Simulation summary

When the vacancy left by removing one Si atom from the Si-terminated (011) surface of MnP-type IrSi (ideal cut, lowest-energy termination) is calculated with r²SCAN (remark: this method missed its lab check on pure metals' adatoms; the perfect crystal would probably distort at 0 K; the crystal distorts easily, so it may depend on the cell; may not be converged with the cell's size), the activation energy for diffusion perpendicular to [100] (formation + migration), stoichiometric crystal at 300 °C is 2.64 eV.